{"compound": "subsurface interstitial N under the Si-terminated TaSi2(10-12) surface", "system": "the most weakly bound atom of an adsorbed layer of 4.9 N atoms/nm² (5 per cell), with the others left on the surface, most stable site 2.15 to 4.3 Å deep", "method": "BEEF-vdW on rescaled rev-vdW-DF2 geometries", "remark": "the same calculation in rev-vdW-DF2 missed its lab check on pure metals", "energy relative to adsorbed N [eV]": 1.89}
{"compound": "Ta₂N", "space_group": "P3̄m1", "system": "freestanding 0.49 nm thick membrane with (0001) surface orientation, made, slab of 3 atomic layers cleaved to leave Ta 1.26 Å above the underlying N plane on each face", "method": "r²SCAN", "density of states at the Fermi level [states/(eV atom)]": 0.497}
{"compound": "β-Ga₂O₃", "system": "Si-Ca pair (SiGa–CaGa), charge +1, spin 1/2, on the Ga site with 4 O at a mean 1.84 Å and the Ga site with 6 O at a mean 2.00 Å, about C1 symmetry, nucleus: O with 2 Ga at 1.91 to 2.06 Å and 1 Ca at 2.32 Å, with the most spin", "method": "HSE", "isotropic hyperfine parameter a for ¹⁷O [MHz]": -52.6, "¹⁷O dipolar hyperfine coupling T (A∥ = a_iso + 2T) [MHz]": -127, "¹⁷O nuclear quadrupole coupling e²Qq/h [MHz]": -14.3, "nuclear quadrupole coupling asymmetry η": 0.56, "site spin magnetisation (Voronoi-cell integration) [electrons]": 0.858, "PAW-sphere s spin population of the atom [electrons]": 0.013}
{"compound": "surface reaction CH₃CH₂I* → C₂H₅* + I* over Ru(0001) in the presence of 2.5 adsorbed acac groups per nm²", "system": "1.59 nm² cell, acac: acetylacetonate", "method": "harmonic transition-state theory on RPBE//rev-vdW-DF2", "log10(k_rev/s⁻¹) at 300 °C, per site at unit coverages": -9.8}
{"compound": "ZrHfO₄", "space_group": "Pc", "system": "H-Mg pair (Hᵢ–Mg_Hf), total magnetic moment 1 μB for q = 0 and 0 μB for q = -1, metastable configuration at q = 0", "method": "HISS + one-dimensional multiphonon theory with HSE06 coupling", "remark": "one charge is never the lowest (negative U); the carrier changes its orbital on the way; the host also self-traps holes; from an extrapolated curve; near or past the s-wave limit, so it only shows fast capture; such values missed their lab check badly, and real capture can be far faster", "direct multiphonon-emission cross section for valence-band hole capture at room temperature, q = -1 [cm²]": 1.3e-13}
{"compound": "an As vacancy near the interface of Al2O3 on Ga-terminated GaAs(001)", "system": "4.7 Å into the GaAs from interface 1, the upper cation-terminated (001) face of GaAs against Al2O3, at a site bonded to 4 Ga, Fermi level at the VBM of GaAs, against grey As", "method": "r²SCAN", "remark": "one site in one model; a nearby site is lower; a lower state of another sort isn't counted; not checked against measurements", "defect formation energy in charge state +3 [eV]": 3.90}
{"compound": "hydroxylated (1̄11)-oriented monoclinic HfO₂ surface with 2.3 × 10¹⁴ terminal and 2.3 × 10¹⁴ bridging OH per cm²", "system": "band of the torsion of OH bonded to Hf (mixed with the motion of the slab's own bonds; one mode per cell) at the reacting site before the step O-H* + SiH3(NSi2H6) → O-SiH3* + disilazane, in-plane cell area of 1.3 nm²", "method": "r2SCAN+rVV10", "remark": "such values missed their lab check in r2SCAN+rVV10; less sure, as it couples to atoms that were held", "wave number (harmonic) [1/cm]": 552}
{"compound": "Bi at an W site in a-W₆₄B₂₀N₁₆", "system": "averaged over the different sites", "method": "RPBE on r2SCAN geometries", "remark": "not checked against measurements; a learned potential made the glass; only 1 site gave a value; sites were chosen for an easy hop of the host's atom", "binding energy with an adjacent tungsten vacancy, positive when binding is favorable [eV]": 1.42}
{"compound": "H-precovered InN(0001)", "system": "reaction In(CH3)3(g) + H* → In(CH3)2* + CH4(g) (exchange with a surface group; the molecule's C atom bonds to the surface group's H atom, and the rest of the molecule stays on the surface) at a surface In atom, H on 3 of every 4 surface atoms, 1.30 nm² slab cell", "method": "r2SCAN+rVV10", "remark": "a carrier lies partly on the slab's underside; other bonds change too", "Bader charge of reacting H (TS) [e]": -0.04, "Bader charge of reacting C (TS) [e]": -0.36}
{"compound": "a-InGaZnO (In:Ga:Zn = 2:3:1)", "system": "O atom (bonded to 3 In and 1 Zn; 2.94 Å from the defect) at interstitial H (charge -1; as H on metal; nearest metals In at 1.8 Å, In at 2.1 Å, Ga at 2.7 Å, Ga at 2.8 Å and In at 3.2 Å)", "method": "HSE06 on r2SCAN geometries", "remark": "such values missed their lab check; a learned potential made the glass; the structure isn't a minimum in HSE06; usually not the lowest form at this charge; includes a lasting rearrangement of the glass", "¹⁷O QCC (C_Q) [MHz]": -2.95}
{"compound": "reaction AlH(EtCp)* → AlH* + (EtCp)* on Al-terminated NiAl(100)", "method": "harmonic transition-state theory on r2SCAN+rVV10//rev-vdW-DF2", "remark": "the same calculation in rev-vdW-DF2 missed its lab check on barriers; the barrier may be far too high, as the path may not begin at the reactant's lowest pose; no saddle, as the path falls straight to the products", "log10(k_rev/s⁻¹) at 300 °C, per site at unit coverages": 0.4}
{"compound": "a-In₂O₃", "system": "O atom (bonded to 4 In; 3.18 Å from the defect) at interstitial H (charge +1; as a hydroxyl; nearest metals In at 2.6 Å, In at 2.6 Å, In at 2.6 Å, In at 2.7 Å and In at 2.8 Å)", "method": "HSE06 on r2SCAN geometries", "remark": "such values missed their lab check; a learned potential made the glass", "¹⁷O QCC (C_Q) [MHz]": 1.47}
{"compound": "2H-MoS₂", "space_group": "P6₃/mmc", "system": "Ti-Se pair (TiMo–SeS), 2H polytype, at the measured lattice, charge -2, atom: Ti with 5 S at 2.40 Å and 1 Se at 2.52 Å, part of the defect", "method": "HSE06 ΔSCF on r2SCAN geometries", "remark": "such values missed their lab check, which had only other elements", "Ti 2p XPS chemical shift vs. Ti on the Mo site (q = -2) [eV]": -0.04}
{"compound": "amorphous SiO2 with 1.4 free OH per nm²", "system": "recoil ejection of Si from the surface, kick along the outward normal to the Si atom, which has 4 Si-O bonds to the surface and lies 1.27 Å below the highest atom, 1.45 nm² cell at 0 K, one trajectory after a recoil of 23.43 eV", "method": "r2SCAN molecular dynamics", "remark": "a learned potential made the glass", "sphere-integrated magnetic moment on the Si after 4.35 fs [μB]": 0.00, "sphere-integrated magnetic moment on the Si after 9.1 fs [μB]": 0.29, "sphere-integrated magnetic moment on the Si after 13.36 fs [μB]": 0.22, "sphere-integrated magnetic moment on the Si after 19.13 fs [μB]": 0.01, "sphere-integrated magnetic moment on the Si after 25.94 fs [μB]": 0.04, "sphere-integrated magnetic moment on the Si after 32.88 fs [μB]": 0.19}
{"compound": "GaN", "system": "Mn-In pair (MnGa–InGa), charge 0, spin 2, about Cs symmetry, nucleus: In with 4 N at 2.10 to 2.14 Å, part of the defect, 3.18 Å from the atom with the most spin", "method": "DD-PBE0 on HSE06 geometries", "remark": "the isotropic part lacks core polarization", "A_iso(¹¹⁵In) [MHz]": 19.5, "¹¹⁵In anisotropic HF coupling A_aniso (A∥ = A_iso + 2A_aniso) [MHz]": 0.65}
{"compound": "zinc-blende CdTe", "space_group": "F-43m", "system": "Cl on Te's site next to a vacancy of Cd, charge -1, atom: Cl with 3 Cd at 2.74 Å, part of the defect", "method": "r2SCAN ΔSCF", "remark": "such values missed their lab check, which had only other elements", "Cl 2p XPS chemical shift vs. Cl on the Te site (q = +1) [eV]": -0.54, "initial-state contribution to the Cl 2p core-level shift relative to substitutional Cl on the Te site in charge state +1 [eV]": -0.66, "core-hole screening contribution to the Cl 2p binding-energy shift with respect to substitutional Cl_Te with charge +1 [eV]": 0.12}
{"compound": "borosilicate glass (Si₃₀B₈O₇₂ model, Si:B = 15:4)", "system": "one H2O molecule, lowest-energy site in one cell, centered 2.04 Å from the nearest atom of the pristine glass, shortest contact O–B 1.63 Å", "method": "r2SCAN+rVV10", "remark": "not checked against measurements; the glass is a bond-switching model", "incorporation energy E_inc (free-gas reference, negative means bound) [eV]": -0.85, "solution-energy zero-point correction ΔE_ZPE [eV]": 0.16}
{"compound": "Si", "system": "Ag at a substitutional site (AgSi), charge +1, spin 1, about Cs symmetry, nucleus: Si with 3 Si at 2.33 to 2.35 Å and 1 Ag at 2.49 Å, with the most spin", "method": "HSE", "remark": "the ground state is unsure", "site spin magnetisation (Voronoi-cell integration) [electrons]": 0.318, "PAW-sphere s spin population of the atom [electrons]": 0.013, "p-projected spin magnetization within the atom's PAW sphere [electrons]": 0.123, "integrated d spin density inside the atomic PAW sphere [electrons]": 0.003}
{"compound": "aqueous oxidation of the Si-Si bond of Si(NH2)3-SiH3 (a cluster model of silicon-rich nitride) by peracetic acid", "system": "extra explicit H2O: 3, etchant: 1 mol/L, reaction type: multistep oxidation", "method": "LC-ωPBE-D3(BJ)/SMD//B3LYP-D4", "remark": "this method missed its lab check", "activation free energy at 25 °C (largest rise from the reactants or any earlier minimum) [kJ mol⁻¹]": 37.4, "log₁₀(k_TST/s⁻¹) per bond (25 °C, [etchant] = 1 M)": 6.2}
{"compound": "reaction Al(iPr-amd)(CH3)* → Al(iPr-amd)* + CH3* on Al/Cu-terminated η2-CuAl(001) (axes b < c < a)", "system": "iPr-amd: N,N'-diisopropylacetamidinate", "method": "harmonic transition-state theory on r2SCAN+rVV10//rev-vdW-DF2", "remark": "the same calculation in rev-vdW-DF2 missed its lab check on barriers; the barrier may be far too high, as the path may not begin at the reactant's lowest pose", "log10 of the forward rate constant in s⁻¹ at 200 °C": 2.7, "log10 of the forward rate constant in s⁻¹ at 300 °C": 5.1, "log10 of the forward rate constant in s⁻¹ at 400 °C": 6.7, "log10(k_rev/s⁻¹) at 300 °C, per site at unit coverages": 9.7}
{"compound": "Pd on Ta's site in amorphous Ta4N", "system": "mean over sites", "method": "r²SCAN", "remark": "not checked against measurements; a learned potential made the glass; sites were chosen for an easy hop of the host's atom", "binding energy with an adjacent tantalum vacancy, positive when binding is favorable [eV]": 0.02, "migration energy for exchange with a neighbouring Ta vacancy [eV]": 0.94, "Q − Q_self for the vacancy hop, with Ta as the self-diffusing atom (barrier difference less binding) [eV]": 0.01}
{"compound": "bare, unpassivated (0001) surface of the α polymorph of Al₂O₃", "system": "Ta atom (bonded to 5 F, and to 3 O of the surface) of intact adsorbed TaF5, θ = 0.73 nm⁻²", "method": "HSE06 ΔSCF on r2SCAN+rVV10 geometries", "remark": "its lab check passed, but had no case like this; its calibration, in a metal, may not carry over; less sure, as electrons probably drifted into a level that the hole pulls down; less sure for a transition metal in a compound", "EB(Ta 4f7/2) (adsorbate-free surface E_vac = 0, calibrated to one experimental line) [eV]": 33.48}
{"compound": "monoclinic ZrO2", "space_group": "P21/c", "system": "Ir on Zr's site, net spin 4 μB at charge +3 and 3 μB at charge +2", "method": "DD-r2SCAN + one-dimensional multiphonon theory with HSE06 coupling", "remark": "the spin is unsure; the host also self-traps holes; from an extrapolated curve; the repulsion is overstated; such values missed their lab check badly, and real capture can be far faster", "direct multiphonon-emission cross section for valence-band hole capture at room temperature, q = +2 [cm²]": 3.5e-21}
{"compound": "product complex of the gas-phase ligand exchange Cu(acac)2 + Si2H6 → CuH(acac) + CH3C(O)CHC(CH3)OSiH2SiH3", "system": "doublet; acac: acetylacetonate", "method": "ωB97X-D3(BJ)", "r(Cu–O) of the scissile bond [angstrom]": 3.55, "Mayer bond order of the Cu–O bond broken in the reaction": 0.00, "r(Si–H) of the scissile bond [angstrom]": 4.91, "Mayer bond order of the Si–H bond broken in the reaction": 0.00, "Cu-H bond distance (bond that forms during the reaction) [angstrom]": 1.52, "Mayer bond order of the new Cu–H bond made by the reaction": 0.91}